- amorphous InGaZnO4 (quenching rate = 3 K/ps) with one O atom replaced by F, O site coordinated by one Ga (1.85 Å), one Zn (1.96 Å) and two In (2.16, 2.38 Å) in the pristine host: HSE06 (relaxed in HSE06) (remark: a learned potential made the glass; not checked against measurements; one site in one model) Fermi level, counted upwards from the conduction band minimum, at which the ion takes two electrons and parts into a neutral O vacancy and a distant ion (charge +1) 0.24 eV